We ran DFT-r2SCAN on a Zn atom (bonded to 4 O; 3.13 Å from the defect) at an O vacancy (charge 0; the missing O was bonded to 3 In; nearest metals In at 1.7 Å, In at 1.9 Å, In at 2.0 Å, Zn at 3.1 Å and Zn at 3.4 Å) in low-density amorphous InGaZnO4 (4.75 g/cm³) (remark: such values missed their lab check; a learned potential made the glass) and found that its nuclear quadrupole coupling constant C_Q of ⁶⁷Zn is 28.4 MHz and its EFG asymmetry parameter η is 0.07.
When a Zn atom (neighbours O at 1.97, 1.98 and 1.99 Å; H at 1.63 Å; nearest metal Zn at 2.87 Å; 1.63 Å from the defect) at interstitial H (charge -1; as H on metal; nearest metals Zn at 1.6 Å, Zn at 1.7 Å, Zn at 2.6 Å, Zn at 2.6 Å and Zn at 2.8 Å) in amorphous In-Zn oxide (In:Zn = 1:3) is calculated with LAK on r²SCAN geometries (remark: such values missed their lab check; a learned potential made the glass; usually not the lowest form at this charge; includes a lasting rearrangement of the glass), the nuclear quadrupole coupling constant C_Q of ⁶⁷Zn is 16.3 MHz and the EFG asymmetry parameter η is 0.43.
We ran HSE06 on r²SCAN geometries on a Zn atom (bonded to 4 O; 3.41 Å from the defect) at interstitial H (charge -1; as a hydroxyl; nearest metals Ga at 2.3 Å, Ga at 2.4 Å, Zn at 2.6 Å, Zn at 2.6 Å and Zn at 2.6 Å) in amorphous 2:1:1 indium-gallium-zinc oxide (remark: such values missed their lab check; a learned potential made the glass; it may ionize in a larger cell; metals trap two of the electrons, and in HSE06 such forms are almost never as stable as charge +1; the sign means little, as η is near 1) and found that its nuclear quadrupole coupling constant C_Q of ⁶⁷Zn is -17.8 MHz.
We ran DFT-r2SCAN on a Zn atom (bonded to 4 O; to 5 O without the defect; 2.25 Å from the defect) at an O vacancy holding one H (charge +1; as H on metal; the missing O was bonded to 2 Ga and 1 Zn; nearest metals Ga at 1.8 Å, Zn at 2.3 Å, Ga at 2.3 Å, Zn at 3.1 Å and Ga at 3.1 Å) in amorphous 1:3:6 indium-gallium-zinc oxide (remark: such values missed their lab check; a learned potential made the glass) and found that its nuclear quadrupole coupling constant C_Q of ⁶⁷Zn is 21.8 MHz and its EFG asymmetry parameter η is 0.45.
When a Zn atom (bonded to 4 O; 3.16 Å from the defect) at an O vacancy (charge +2; the missing O was bonded to 2 In and 2 Zn; nearest metals Zn at 1.7 Å, In at 2.6 Å, Ga at 3.0 Å, Zn at 3.1 Å and Zn at 3.2 Å) in amorphous 1:1:2 indium-gallium-zinc oxide is calculated with HSE06 on r²SCAN geometries (remark: such values missed their lab check; a learned potential made the glass; includes a lasting rearrangement of the glass), the nuclear quadrupole coupling constant C_Q of ⁶⁷Zn is -15.7 MHz.
When a Zn atom (bonded to 4 O; 3.33 Å from the defect) at an O vacancy holding one H (charge -1; as H on metal; the missing O was bonded to 1 Ga and 3 Zn; nearest metals Zn at 1.4 Å, Zn at 1.9 Å, Zn at 2.0 Å, Ga at 2.3 Å and Zn at 3.3 Å) in gallium zinc oxide (amorphous, 1 Ga per 5 Zn) is calculated with DFT-r2SCAN (remark: such values missed their lab check; a learned potential made the glass; it may ionize in a larger cell; metals trap two of the electrons, and in HSE06 such forms are almost never as stable as charge +1), the nuclear quadrupole coupling constant C_Q of ⁶⁷Zn is 24.0 MHz and the EFG asymmetry parameter η is 0.16.
When a Zn atom (bonded to 3 O and 1 H; to 4 O without the defect; 1.82 Å from the defect) at an O vacancy holding one H (charge +1; as H on metal; the missing O was bonded to 2 In and 2 Zn; nearest metals Zn at 1.8 Å, Zn at 1.9 Å, In at 2.0 Å, In at 2.6 Å and In at 3.7 Å) in amorphous 4:2:3 indium-gallium-zinc oxide is calculated with LAK on r²SCAN geometries (remark: such values missed their lab check; a learned potential made the glass), the nuclear quadrupole coupling constant C_Q of ⁶⁷Zn is 21.7 MHz.
We ran DFT-r2SCAN on a Zn atom (bonded to 4 O at 1.98 to 2.14 Å) in amorphous 3:1:2 indium-gallium-zinc oxide (no defects, quench #3) (remark: such values missed their lab check; a learned potential made the glass) and found that its nuclear quadrupole coupling constant C_Q of ⁶⁷Zn is 31.2 MHz and its EFG asymmetry parameter η is 0.38.
When a Zn atom (bonded to 4 O and 1 H; to 4 O without the defect; 1.77 Å from the defect) at interstitial H (charge -1; as H on metal; nearest metals Zn at 1.7 Å, Zn at 1.7 Å, Zn at 1.8 Å, In at 2.9 Å and Zn at 3.3 Å) in amorphous 5:1:6 indium-gallium-zinc oxide is calculated with DFT-r2SCAN (remark: such values missed their lab check; a learned potential made the glass; usually not the lowest form at this charge; includes a lasting rearrangement of the glass), the nuclear quadrupole coupling constant C_Q of ⁶⁷Zn is 28.6 MHz and the EFG asymmetry parameter η is 0.61.
We ran DFT-r2SCAN on a Zn atom (bonded to 4 O; 3.24 Å from the defect) at an O vacancy holding one H (charge +1; as H on metal; the missing O was bonded to 1 Ga and 2 Zn; nearest metals Ga at 1.7 Å, Zn at 1.9 Å, Zn at 2.9 Å, Ga at 3.4 Å and Zn at 3.4 Å) in amorphous 1:1:4 indium-gallium-zinc oxide (remark: such values missed their lab check; a learned potential made the glass) and found that its nuclear quadrupole coupling constant C_Q of ⁶⁷Zn is 14.7 MHz and its EFG asymmetry parameter η is 0.86.
We ran r²SCAN with semicore states on a Zn atom (bonded to 4 O at 1.88 to 2.02 Å) in indium zinc oxide (amorphous, 1 In per 1 Zn) (no defects, quench #3) (remark: such values missed their lab check; a learned potential made the glass; the sign means little, as η is near 1) and found that its nuclear quadrupole coupling constant C_Q of ⁶⁷Zn is -16.7 MHz.
When a Zn atom (bonded to 4 O at 1.92 to 2.06 Å) in amorphous 2:1:2 indium-gallium-zinc oxide (no defects, quench #4) is calculated with LAK on r²SCAN geometries (remark: such values missed their lab check; a learned potential made the glass; the sign means little, as η is near 1), the nuclear quadrupole coupling constant C_Q of ⁶⁷Zn is 12.2 MHz.
When a Zn atom (bonded to 4 O at 1.92 to 2.02 Å) in amorphous 1:3:2 indium-gallium-zinc oxide (no defects, quench #1) is calculated with r²SCAN with semicore states (remark: such values missed their lab check; a learned potential made the glass), the nuclear quadrupole coupling constant C_Q of ⁶⁷Zn is 15.1 MHz.